Computed values

CsMgCoH6 (space group P312) by r²SCAN → Pugh's ratio B/G 2.14, longitudinal elastic wave velocity (vl) 4.07 km s⁻¹, shear wave velocity 2.19 km s⁻¹, average elastic wave velocity vm 2.44 km s⁻¹, Debye temp. 307 K, lower limit of lattice thermal conductivity 0.84 W m⁻¹ K⁻¹
Ta6C5 (space group P3_112) by r²SCAN (remark: metallic, and in good metals electrons carry most of the heat) → Pugh's ratio B/G 1.53, longitudinal elastic wave velocity (vl) 6.06 km s⁻¹, shear wave velocity 3.58 km s⁻¹, average elastic wave velocity vm 3.97 km s⁻¹, Debye temp. 516 K, lower limit of lattice thermal conductivity 1.4 W m⁻¹ K⁻¹
Sr3V2O8 (strontium orthovanadate) (space group R-3m) by r²SCAN → Pugh's ratio B/G 2.35, longitudinal elastic wave velocity (vl) 5.65 km s⁻¹, shear wave velocity 2.94 km s⁻¹, average elastic wave velocity vm 3.29 km s⁻¹, Debye temp. 406 K, lower limit of lattice thermal conductivity 1.1 W m⁻¹ K⁻¹
MnGaF5·2H2O (space group Imma) by r2SCAN+U → Pugh's ratio B/G 2.05, longitudinal elastic wave velocity (vl) 5.68 km s⁻¹, shear wave velocity 3.09 km s⁻¹, average elastic wave velocity vm 3.44 km s⁻¹, Debye temp. 471 K, lower limit of lattice thermal conductivity 1.4 W m⁻¹ K⁻¹